{"compound": "InGaZnO4 in the amorphous phase", "system": "In atom (neighbours O at 2.14, 2.16, 2.19, 2.20 and 2.20 Å; H at 1.92 Å; nearest metal In at 3.12 Å; 1.92 Å from the defect) at an O vacancy holding one H (charge -1; as H on metal; the missing O was bonded to 3 In and 1 Ga; nearest metals In at 2.1 Å, In at 2.3 Å, Ga at 2.4 Å, In at 2.6 Å and Ga at 3.7 Å)", "method": "HSE06 ΔSCF on r2SCAN geometries", "remark": "not checked against measurements; a learned potential made the glass; metals trap two of the electrons, and in HSE06 such forms are almost never as stable as charge +1; without the cell's charged background, about 0.2 eV higher per unit of positive charge", "core-level In 3d binding-energy shift (relative to its element's mean in the defect-free film) [eV]": -0.27}
{"compound": "bixbyite In2O3", "space_group": "Ia-3", "system": "Sn on In's site next to interstitial O, charge +1, on the In site with 6 O at 2.13 to 2.23 Å, atom: In with 7 O at 2.15 to 2.23 Å, 2.2 Å from the defect", "method": "PBEsol ΔSCF on r2SCAN geometries", "remark": "such values missed their lab check, which had only other elements", "core-level In 3d binding-energy shift (relative to the same site in the perfect crystal) [eV]": 0.30, "core-level In 3d binding-energy shift (relative to the mean over In's sites in the perfect crystal) [eV]": 0.31}
{"compound": "monoclinic Ga2O3", "system": "defect pair of gallium-site indium and interstitial gallium, charge +1, on the Ga site with 6 O at 1.94 to 2.07 Å, atom: In with 6 O at 2.09 to 2.22 Å, part of the defect", "method": "HSE06 ΔSCF on r2SCAN geometries", "remark": "such values missed their lab check, which had only other elements", "core-level In 3d binding-energy shift (relative to In on Ga's site at charge 0) [eV]": 0.36}
{"compound": "amorphous oxide with a metal composition of In:Ga:Zn = 2:1:1", "system": "In atom (with a share of the trapped electrons; neighbours O at 2.07, 2.17 and 2.18 Å; nearest metal In at 2.97 Å; 4.15 Å from the defect) at interstitial H (charge -1; as a hydroxyl; nearest metals Zn at 2.4 Å, Zn at 2.5 Å, In at 2.6 Å, In at 2.8 Å and In at 3.0 Å)", "method": "r2SCAN ΔSCF", "remark": "not checked against measurements; a learned potential made the glass; metals trap two of the electrons, and in HSE06 such forms are almost never as stable as charge +1; without the cell's charged background, about 0.2 eV higher per unit of positive charge", "core-level In 3d binding-energy shift (relative to its element's mean in the defect-free film) [eV]": -0.40}
{"compound": "amorphous oxide with a metal composition of In:Ga:Zn = 2:1:2", "system": "In atom (with a share of the trapped electrons; neighbours O at 2.08, 2.12, 2.25 and 2.31 Å; nearest metal In at 2.93 Å; 2.76 Å from the defect) at interstitial H (charge -1; as a hydroxyl; nearest metals Zn at 2.4 Å, Ga at 2.5 Å, Ga at 2.6 Å, In at 2.8 Å and Ga at 2.8 Å)", "method": "LAK ΔSCF on r2SCAN geometries", "remark": "not checked against measurements; a learned potential made the glass; the structure isn't a minimum in HSE06; it may ionize in a larger cell; metals trap two of the electrons, and in HSE06 such forms are almost never as stable as charge +1; includes a lasting rearrangement of the glass; without the cell's charged background, about 0.2 eV higher per unit of positive charge", "core-level In 3d binding-energy shift (relative to its element's mean in the defect-free film) [eV]": -0.41}
{"compound": "amorphous oxide with a metal composition of In:Ga:Zn = 4:1:1", "system": "In atom (neighbours O at 2.13, 2.13, 2.18, 2.21 and 2.23 Å; H at 1.86 Å; nearest metal Ga at 3.13 Å; 1.86 Å from the defect) at an O vacancy holding one H (charge -1; as H on metal; the missing O was bonded to 3 In and 1 Ga; nearest metals In at 1.6 Å, In at 1.7 Å, In at 2.5 Å, In at 3.3 Å and In at 3.4 Å)", "method": "r2SCAN ΔSCF", "remark": "not checked against measurements; a learned potential made the glass; it may ionize in a larger cell; metals trap two of the electrons, and in HSE06 such forms are almost never as stable as charge +1; without the cell's charged background, about 0.2 eV higher per unit of positive charge", "core-level In 3d binding-energy shift (relative to its element's mean in the defect-free film) [eV]": -0.24}
{"compound": "amorphous In-Ga oxide (In:Ga = 3:1)", "system": "In atom (neighbours O at 2.17, 2.17, 2.23, 2.24, 2.27 and 2.62 Å; H at 2.00 Å; nearest metal In at 3.29 Å; 2.0 Å from the defect) at an O vacancy holding one H (charge +1; as H on metal; the missing O was bonded to 3 In; nearest metals In at 2.0 Å, In at 2.1 Å, In at 2.2 Å, In at 3.7 Å and In at 3.7 Å)", "method": "HSE06 ΔSCF on r2SCAN geometries", "remark": "not checked against measurements; a learned potential made the glass; without the cell's charged background, about 0.2 eV higher per unit of positive charge", "core-level In 3d binding-energy shift (relative to its element's mean in the defect-free film) [eV]": 0.30}
{"compound": "amorphous In-Ga-Zn oxide (In:Ga:Zn = 4:2:3)", "system": "In atom (with a share of the trapped electrons; neighbours O at 2.11, 2.15, 2.27 and 2.45 Å; nearest metal Ga at 2.71 Å; 1.77 Å from the defect) at an O vacancy holding one H (charge -1; as H on metal; the missing O was bonded to 1 In, 1 Ga and 1 Zn; nearest metals Ga at 1.4 Å, In at 1.8 Å, Zn at 2.2 Å, In at 3.2 Å and Zn at 3.3 Å)", "method": "LAK ΔSCF on r2SCAN geometries", "remark": "not checked against measurements; a learned potential made the glass; it may ionize in a larger cell; metals trap two of the electrons, and in HSE06 such forms are almost never as stable as charge +1; without the cell's charged background, about 0.2 eV higher per unit of positive charge", "core-level In 3d binding-energy shift (relative to its element's mean in the defect-free film) [eV]": -0.41}